First-principles data

Crystal & Method & Remark & Adsorption energy from the free atom (negative if bound) [eV] \\
\hline
single Mo adatom on Cu(111) with Sb in a quarter of its top layer & r2SCAN+rVV10 & this method missed its lab check on metal adatoms; functionals disagree on its spin; the added element's arrangement is assumed & -2.379 \\
a single Cu adatom on graphene & rev-vdW-DF2 & the same calculation in r2SCAN+rVV10 missed its lab check on metal adatoms & -0.409 \\
a single Co adatom on one layer of pseudomorphic Ag on Mo(110) & r2SCAN+rVV10 & this method missed its lab check on metal adatoms; the clean slab's structure differs between functionals; the added element's arrangement is assumed & -2.909 \\
lone Ir adatom on a coherently strained 2 ML Ir overlayer on Rh(111) & r2SCAN+rVV10 & this method missed its lab check on metal adatoms; the program warned about an electronic state; functionals disagree on its spin; the slab's magnetism may be an artefact; the added element's arrangement is assumed & -5.428 \\
a single Ru adatom on two layers of pseudomorphic Mo on W(110) & r2SCAN+rVV10 & this method missed its lab check on metal adatoms; the added element's arrangement is assumed & -6.152 \\
a single Al adatom on Ru(0001) & RPBE & the same calculation in r2SCAN+rVV10 missed its lab check on metal adatoms & -3.736 \\
single Cu adatom on the Ir(100) surface & RPBE & the same calculation in r2SCAN+rVV10 missed its lab check on metal adatoms & -3.401 \\
a single W adatom on one layer of pseudomorphic W on Ta(110) & r2SCAN+rVV10 & this method missed its lab check on metal adatoms; the added element's arrangement is assumed & -6.920 \\